Relaxed structures from a DFT study of interstitial Ag at the perfect screw dislocation in Si (Fd-3m)

They can include metastable forms and reference structures, such as a clean host or a free molecule. Learned potentials proposed many of the starting structures, and made any amorphous part.

The defect in the dipole's cell (AgSi576, charge -1), relaxed in r2SCAN:
577
Lattice="20.3435 -18.8596 1.9249 19.8426 18.8596 -1.9245 0 0 15.3992" pbc="T T T"
Si 28.889 9.807 -0.964
Si 13.284 8.967 -0.681
Si 26.656 9.06 -0.735
Si 13.279 6.611 -0.618
Si 24.414 13.008 -0.578
Si 17.761 5.876 -0.455
Si 24.43 5.925 -0.534
Si 19.973 9.04 -0.49
Si 15.503 9.776 -0.546
Si 22.195 9.844 -0.535
Si 15.503 12.135 -0.512
Si 22.19 12.202 -0.483
Si 19.98 6.684 -0.447
Si 17.723 12.936 -0.439
Si 17.787 3.522 -0.313
Si 17.701 15.291 -0.308
Si 19.913 16.107 -0.289
Si 15.73 0.362 -0.021
Si 22.245 0.417 -0.019
Si 39.064 0.388 0.014
Si 19.857 18.46 -0.043
Si 13.566 -0.454 0.053
Si 5.601 0.444 0.082
Si 24.64 -3.493 0.404
Si 13.501 -2.813 0.363
Si 5.488 2.789 0.361
Si 34.502 3.465 0.376
Si 32.275 2.642 0.488
Si 11.317 -3.705 0.645
Si 26.862 -2.681 0.552
Si 7.718 3.515 0.611
Si 11.305 -6.025 0.717
Si 7.711 5.89 0.709
Si 30.013 6.636 0.823
Si 29.145 -9.022 0.932
Si 29.145 -6.656 0.862
Si 30.017 9.002 0.907
Si 9.054 -6.693 1.039
Ag 29.174 -0.184 0.971
Si 9.926 9.023 0.981
Si 27.785 5.884 1.119
Si 9.925 6.659 1.057
Si 31.356 -5.871 1.197
Si 27.794 3.525 1.16
Si 12.161 9.768 1.196
Si 25.545 9.846 1.231
Si 31.336 -3.485 1.304
Si 25.545 12.211 1.297
Si 6.765 -2.665 1.378
Si 12.202 2.679 1.356
Si 14.409 5.843 1.351
Si 16.631 6.646 1.444
Si 23.321 6.705 1.405
Si 16.626 9.003 1.394
Si 23.317 9.062 1.372
Si 18.847 9.807 1.434
Si 14.38 12.918 1.401
Si 4.548 -3.488 1.499
Si 33.579 -2.797 1.543
Si 25.573 2.776 1.517
Si 14.423 3.485 1.498
Si 21.1 5.905 1.486
Si 18.84 12.163 1.478
Si 21.058 12.969 1.464
Si 10.285 -0.551 1.606
Si 18.911 2.736 1.646
Si 21.124 3.549 1.621
Si 21.032 15.323 1.604
Si 33.459 -0.457 1.825
Si 23.385 -0.375 1.924
Si 2.202 0.42 1.907
Si 12.402 0.354 1.887
Si 18.963 0.386 1.928
Si 25.574 0.432 1.878
Si 35.688 0.358 1.918
Si 16.764 -0.434 1.969
Si 6.681 -0.338 2.028
Si 19.159 -16.119 2.179
Si 21.37 -15.302 2.202
Si 21.282 -3.533 2.22
Si 16.827 -2.787 2.193
Si 21.35 -12.946 2.334
Si 19.088 -6.698 2.342
Si 14.615 -3.594 2.294
Si 23.495 -2.719 2.271
Si 35.644 2.704 2.253
Si 4.362 3.58 2.287
Si 16.875 -12.222 2.368
Si 23.568 -12.14 2.411
Si 16.872 -9.863 2.422
Si 23.568 -9.782 2.446
Si 19.094 -9.055 2.383
Si 14.626 -5.95 2.421
Si 21.307 -5.889 2.357
Si 14.649 -13.031 2.453
Si 25.794 -6.612 2.526
Si 10.154 -2.776 2.512
Si 31.139 3.453 2.549
Si 12.407 -9.105 2.616
Si 25.788 -8.969 2.586
Si 12.412 -6.754 2.627
Si 28.044 -3.458 2.612
Si 28.03 -5.833 2.724
Si 8.813 2.871 2.658
Si 31.143 5.823 2.683
Si 8.712 0.564 2.933
Si 28.893 9.811 2.886
Si 7.935 -5.871 3.031
Si 11.057 5.854 3.05
Si 32.507 -6.739 3.114
Si 28.901 2.802 3.082
Si 26.676 6.667 3.105
Si 26.669 9.036 3.114
Si 7.947 -3.501 3.153
Si 28.781 0.492 3.236
Si 11.059 3.487 3.187
Si 13.283 6.635 3.233
Si 13.279 8.995 3.168
Si 30.251 -2.731 3.278
Si 24.443 5.918 3.32
Si 15.504 9.782 3.303
Si 22.192 9.838 3.311
Si 15.5 12.138 3.334
Si 24.409 12.998 3.259
Si 24.467 3.563 3.45
Si 17.754 5.87 3.392
Si 19.974 6.677 3.4
Si 19.97 9.034 3.357
Si 22.188 12.195 3.362
Si 17.719 12.943 3.409
Si 34.71 -3.585 3.459
Si 3.398 -2.717 3.48
Si 15.562 2.696 3.48
Si 17.777 3.514 3.531
Si 17.7 15.299 3.54
Si 36.925 -2.782 3.556
Si 22.25 2.764 3.561
Si 19.911 16.11 3.562
Si 3.249 -0.376 3.818
Si 36.88 -0.428 3.784
Si 15.595 0.355 3.841
Si 22.306 0.413 3.833
Si 39.087 0.387 3.834
Si 19.848 18.461 3.823
Si 13.372 -0.461 3.937
Si 20.109 -0.401 3.863
Si 26.713 -0.352 3.863
Si 32.487 0.35 3.888
Si 5.412 0.44 3.897
Si 22.497 -16.089 4.101
Si 18.023 -15.345 4.133
Si 17.95 -3.569 4.132
Si 20.162 -2.753 4.115
Si 13.487 -2.806 4.212
Si 5.475 2.799 4.211
Si 34.52 3.484 4.246
Si 18.003 -12.989 4.272
Si 24.689 -12.925 4.339
Si 20.224 -12.179 4.267
Si 20.219 -9.822 4.31
Si 15.753 -6.73 4.333
Si 22.435 -6.658 4.308
Si 17.971 -5.925 4.261
Si 24.633 -3.491 4.266
Si 13.53 -12.255 4.428
Si 15.752 -9.088 4.363
Si 22.441 -9.016 4.356
Si 24.656 -5.85 4.41
Si 26.851 -2.682 4.412
Si 30.42 -0.585 4.384
Si 32.3 2.676 4.383
Si 26.911 -12.142 4.512
Si 13.534 -9.9 4.495
Si 26.912 -9.786 4.527
Si 11.256 -3.533 4.458
Si 7.658 3.69 4.498
Si 11.263 -5.909 4.551
Si 7.67 6.009 4.575
Si 29.15 -6.675 4.71
Si 30.015 6.64 4.676
Si 29.141 -9.034 4.777
Si 9.93 9.032 4.834
Si 30.019 9.005 4.755
Si 9.05 -6.682 4.894
Si 9.922 6.673 4.903
Si 31.408 -6.031 5.036
Si 27.79 5.892 5.019
Si 31.42 -3.715 5.116
Si 27.802 3.528 5.099
Si 12.167 9.763 5.075
Si 25.537 9.853 5.064
Si 25.534 12.212 5.14
Si 6.773 -2.696 5.197
Si 12.21 2.649 5.231
Si 14.406 5.832 5.196
Si 23.318 6.705 5.249
Si 16.625 9.002 5.241
Si 23.314 9.061 5.218
Si 4.553 -3.504 5.336
Si 14.429 3.47 5.348
Si 21.098 5.904 5.33
Si 16.627 6.643 5.292
Si 18.847 9.808 5.28
Si 18.844 12.165 5.322
Si 14.39 12.911 5.26
Si 21.064 12.974 5.31
Si 33.601 -2.81 5.396
Si 25.576 2.781 5.391
Si 21.042 15.331 5.45
Si 8.69 0.534 5.454
Si 18.909 2.737 5.488
Si 21.122 3.548 5.463
Si 6.573 -0.371 5.731
Si 33.68 -0.448 5.707
Si 18.976 0.385 5.739
Si 16.782 -0.434 5.762
Si 23.419 -0.369 5.804
Si 2.208 0.42 5.801
Si 25.625 0.438 5.761
Si 35.845 0.361 5.774
Si 12.29 0.323 5.879
Si 19.163 -16.122 6.02
Si 21.375 -15.31 6.045
Si 16.824 -2.784 6.032
Si 14.613 -3.595 6.137
Si 21.286 -3.528 6.077
Si 23.5 -2.714 6.135
Si 35.68 2.702 6.102
Si 4.36 3.579 6.141
Si 21.353 -12.954 6.18
Si 16.882 -12.212 6.223
Si 19.098 -9.049 6.235
Si 19.091 -6.693 6.197
Si 21.31 -5.884 6.21
Si 14.661 -13.019 6.318
Si 23.572 -12.15 6.261
Si 16.877 -9.855 6.274
Si 23.566 -9.794 6.295
Si 14.63 -5.95 6.261
Si 12.405 -9.095 6.439
Si 25.792 -9.01 6.431
Si 12.407 -6.737 6.429
Si 25.787 -6.648 6.373
Si 8.821 2.757 6.365
Si 31.128 3.47 6.421
Si 28.013 -3.507 6.45
Si 10.161 -2.886 6.503
Si 31.136 5.841 6.542
Si 28.016 -5.87 6.57
Si 28.889 9.813 6.733
Si 10.261 -0.58 6.783
Si 30.441 -0.632 6.807
Si 7.918 -5.869 6.885
Si 11.041 5.847 6.893
Si 26.645 6.733 6.942
Si 32.517 -6.749 7.012
Si 7.915 -3.503 7.029
Si 30.275 -2.938 6.985
Si 28.915 2.742 7.027
Si 11.028 3.48 7.009
Si 13.289 8.957 7.019
Si 26.652 9.079 6.956
Si 13.281 6.604 7.081
Si 24.411 13.011 7.11
Si 17.759 5.878 7.24
Si 24.432 5.929 7.168
Si 19.977 6.685 7.245
Si 19.971 9.042 7.205
Si 15.506 9.772 7.154
Si 22.193 9.846 7.158
Si 15.508 12.129 7.188
Si 22.189 12.205 7.212
Si 34.724 -3.594 7.31
Si 3.416 -2.715 7.32
Si 15.575 2.707 7.334
Si 24.45 3.576 7.307
Si 17.726 12.934 7.26
Si 36.934 -2.784 7.415
Si 22.236 2.769 7.41
Si 17.785 3.524 7.379
Si 17.709 15.288 7.392
Si 19.918 16.107 7.411
Si 32.455 0.316 7.617
Si 13.562 -0.453 7.746
Si 3.377 -0.372 7.677
Si 20.069 -0.398 7.709
Si 36.913 -0.433 7.674
Si 15.724 0.364 7.668
Si 22.274 0.417 7.68
Si 39.091 0.391 7.703
Si 19.865 18.459 7.656
Si 26.67 -0.354 7.779
Si 5.6 0.444 7.78
Si 22.492 -16.086 7.958
Si 18.045 -15.336 7.981
Si 17.941 -3.562 7.98
Si 20.152 -2.749 7.964
Si 28.813 0.539 7.992
Si 18.016 -12.982 8.121
Si 20.233 -12.175 8.113
Si 17.964 -5.919 8.111
Si 24.646 -3.492 8.119
Si 13.5 -2.812 8.06
Si 5.487 2.789 8.059
Si 34.53 3.471 8.083
Si 24.691 -12.925 8.198
Si 20.225 -9.819 8.158
Si 15.751 -9.082 8.214
Si 22.445 -9.012 8.204
Si 15.745 -6.725 8.185
Si 22.439 -6.655 8.158
Si 32.312 2.649 8.206
Si 13.524 -12.234 8.28
Si 13.523 -9.869 8.344
Si 24.662 -5.852 8.256
Si 11.316 -3.703 8.342
Si 26.869 -2.683 8.275
Si 7.718 3.512 8.311
Si 26.905 -12.124 8.411
Si 26.909 -9.773 8.407
Si 11.305 -6.023 8.414
Si 7.71 5.887 8.409
Si 30.013 6.668 8.528
Si 29.145 -9.031 8.634
Si 29.148 -6.667 8.565
Si 30.02 9.027 8.609
Si 9.054 -6.689 8.736
Si 9.927 9.015 8.684
Si 27.76 5.998 8.842
Si 9.925 6.653 8.758
Si 31.383 -5.948 8.899
Si 27.751 3.673 8.898
Si 12.169 9.743 8.905
Si 25.533 9.874 8.917
Si 31.389 -3.594 8.989
Si 25.539 12.23 8.989
Si 6.764 -2.664 9.075
Si 12.202 2.68 9.054
Si 14.409 5.844 9.054
Si 16.631 6.646 9.143
Si 23.31 6.715 9.098
Si 16.627 9.002 9.096
Si 23.312 9.072 9.068
Si 18.848 9.807 9.134
Si 14.388 12.907 9.104
Si 4.545 -3.485 9.192
Si 33.605 -2.811 9.239
Si 25.566 2.786 9.234
Si 14.423 3.486 9.197
Si 21.092 5.91 9.179
Si 18.841 12.162 9.179
Si 21.059 12.969 9.164
Si 10.284 -0.549 9.303
Si 18.902 2.739 9.339
Si 21.112 3.554 9.313
Si 21.032 15.323 9.307
Si 33.576 -0.46 9.512
Si 23.37 -0.361 9.649
Si 2.208 0.42 9.607
Si 12.402 0.355 9.584
Si 18.949 0.388 9.607
Si 35.774 0.36 9.607
Si 16.754 -0.432 9.655
Si 6.678 -0.338 9.727
Si 25.559 0.442 9.658
Si 19.169 -16.117 9.874
Si 21.377 -15.299 9.9
Si 21.283 -3.527 9.921
Si 16.824 -2.784 9.89
Si 21.353 -12.944 10.032
Si 19.092 -6.694 10.043
Si 14.614 -3.59 9.991
Si 23.494 -2.704 9.978
Si 35.677 2.706 9.952
Si 4.364 3.58 9.986
Si 16.885 -12.217 10.069
Si 23.57 -12.139 10.111
Si 16.877 -9.858 10.122
Si 23.569 -9.78 10.146
Si 19.099 -9.051 10.083
Si 14.628 -5.945 10.12
Si 21.31 -5.883 10.058
Si 14.662 -13.025 10.156
Si 25.793 -6.613 10.229
Si 10.154 -2.773 10.21
Si 31.158 3.494 10.234
Si 12.412 -9.092 10.316
Si 25.788 -8.971 10.288
Si 12.414 -6.744 10.326
Si 28.04 -3.466 10.322
Si 28.028 -5.841 10.424
Si 8.813 2.87 10.358
Si 31.154 5.856 10.38
Si 28.85 0.564 10.479
Si 8.711 0.563 10.633
Si 28.89 9.829 10.588
Si 7.934 -5.866 10.729
Si 28.91 2.88 10.74
Si 32.523 -6.773 10.825
Si 11.059 5.851 10.752
Si 26.631 6.761 10.795
Si 26.648 9.103 10.812
Si 7.947 -3.497 10.852
Si 30.284 -2.82 10.902
Si 11.06 3.485 10.888
Si 13.285 6.632 10.941
Si 13.28 8.993 10.882
Si 24.424 5.939 11.016
Si 15.506 9.78 11.007
Si 22.19 9.841 11.011
Si 15.501 12.136 11.042
Si 24.409 12.999 10.963
Si 24.434 3.583 11.144
Si 17.753 5.871 11.093
Si 19.972 6.679 11.099
Si 19.969 9.035 11.058
Si 22.187 12.198 11.063
Si 17.72 12.941 11.114
Si 34.72 -3.596 11.161
Si 3.399 -2.719 11.181
Si 15.56 2.698 11.18
Si 17.775 3.515 11.231
Si 17.697 15.297 11.249
Si 36.933 -2.787 11.259
Si 22.223 2.775 11.257
Si 19.909 16.109 11.267
Si 3.247 -0.378 11.522
Si 20.062 -0.401 11.549
Si 36.907 -0.433 11.494
Si 15.596 0.356 11.538
Si 22.235 0.423 11.515
Si 32.598 0.379 11.516
Si 39.105 0.387 11.54
Si 19.843 18.46 11.538
Si 13.373 -0.459 11.635
Si 26.877 -0.258 11.624
Si 5.41 0.439 11.6
Si 30.514 -0.584 11.674
Si 22.499 -16.09 11.801
Si 18.046 -15.339 11.833
Si 17.946 -3.568 11.83
Si 20.153 -2.751 11.811
Si 13.488 -2.803 11.911
Si 5.474 2.799 11.912
Si 34.541 3.493 11.934
Si 18.015 -12.982 11.973
Si 24.689 -12.926 12.039
Si 20.234 -12.171 11.967
Si 20.227 -9.813 12.01
Si 15.754 -6.725 12.032
Si 22.447 -6.641 12.008
Si 17.971 -5.922 11.96
Si 24.659 -3.447 11.96
Si 13.542 -12.238 12.125
Si 15.758 -9.081 12.062
Si 22.449 -9.002 12.056
Si 24.67 -5.818 12.109
Si 26.885 -2.621 12.123
Si 32.327 2.689 12.05
Si 26.911 -12.144 12.212
Si 13.54 -9.886 12.194
Si 26.912 -9.788 12.227
Si 11.257 -3.526 12.158
Si 7.659 3.69 12.198
Si 11.265 -5.901 12.251
Si 7.67 6.01 12.275
Si 29.148 -6.679 12.409
Si 30.012 6.657 12.367
Si 29.141 -9.037 12.476
Si 9.929 9.034 12.534
Si 30.019 9.017 12.452
Si 9.05 -6.668 12.595
Si 9.922 6.674 12.603
Si 31.408 -6.034 12.726
Si 27.749 3.635 12.704
Si 27.762 5.968 12.662
Si 31.417 -3.719 12.803
Si 12.159 9.783 12.781
Si 25.532 9.864 12.782
Si 6.774 -2.696 12.898
Si 12.212 2.649 12.933
Si 14.408 5.83 12.902
Si 16.627 9 12.945
Si 23.31 9.067 12.921
Si 25.532 12.219 12.852
Si 4.553 -3.503 13.038
Si 21.093 5.907 13.033
Si 16.63 6.641 12.996
Si 23.311 6.712 12.952
Si 18.849 9.807 12.984
Si 18.845 12.164 13.026
Si 14.382 12.919 12.961
Si 21.065 12.973 13.014
Si 33.595 -2.808 13.085
Si 25.553 2.786 13.065
Si 14.431 3.468 13.053
Si 8.692 0.534 13.155
Si 18.9 2.738 13.19
Si 21.11 3.553 13.167
Si 21.042 15.33 13.153
Si 6.574 -0.371 13.433
Si 33.679 -0.446 13.396
Si 18.962 0.386 13.441
Si 25.505 0.425 13.401
Si 16.774 -0.433 13.465
Si 23.316 -0.365 13.47
Si 2.204 0.417 13.509
Si 35.845 0.36 13.471
Si 12.296 0.323 13.582
Si 19.171 -16.122 13.724
Si 21.381 -15.309 13.748
Si 16.823 -2.784 13.732
Si 14.613 -3.594 13.838
Si 21.281 -3.529 13.771
Si 23.488 -2.703 13.823
Si 35.676 2.701 13.802
Si 4.36 3.579 13.842
Si 21.357 -12.953 13.882
Si 16.888 -12.208 13.921
Si 19.1 -9.047 13.935
Si 19.091 -6.693 13.895
Si 21.308 -5.883 13.909
Si 14.669 -13.012 14.013
Si 23.574 -12.147 13.961
Si 16.879 -9.852 13.974
Si 23.568 -9.79 13.994
Si 14.63 -5.948 13.961
Si 28.408 0.496 13.993
Si 12.406 -9.087 14.137
Si 25.793 -9.004 14.128
Si 12.407 -6.731 14.128
Si 25.79 -6.641 14.068
Si 28.008 -3.501 14.128
Si 30.472 -0.602 14.127
Si 8.822 2.757 14.065
Si 31.121 3.457 14.072
Si 10.163 -2.884 14.205
Si 31.13 5.829 14.224
Si 28.017 -5.863 14.266
Si 10.264 -0.578 14.485
Si 28.871 2.752 14.52
Si 7.918 -5.866 14.59
Si 30.252 -2.873 14.626
Si 11.041 5.85 14.593
Si 26.652 6.707 14.648
Si 32.501 -6.72 14.723
Si 7.917 -3.5 14.732
Si 11.028 3.481 14.71
Si 34.704 -3.585 15.013
Si 3.417 -2.718 15.025
Si 15.578 2.704 15.039
Si 24.446 3.571 14.993
Si 36.917 -2.78 15.119
Si 22.232 2.767 15.108
Si 32.386 0.319 15.269
Si 3.379 -0.374 15.381
Si 20.051 -0.4 15.416
Si 26.662 -0.365 15.378
Si 36.874 -0.43 15.392
Si 22.492 -16.088 15.662
Si 18.042 -15.337 15.682
Si 17.94 -3.565 15.68
Si 20.151 -2.751 15.662
Si 18.014 -12.983 15.821
Si 20.232 -12.176 15.813
Si 17.962 -5.921 15.81
Si 24.692 -12.923 15.898
Si 20.224 -9.82 15.858
Si 15.748 -9.085 15.913
Si 22.444 -9.013 15.904
Si 15.743 -6.727 15.884
Si 22.439 -6.657 15.856
Si 13.518 -12.238 15.972
Si 13.52 -9.873 16.04
Si 24.66 -5.852 15.951
Si 26.906 -12.12 16.11
Si 26.91 -9.768 16.105
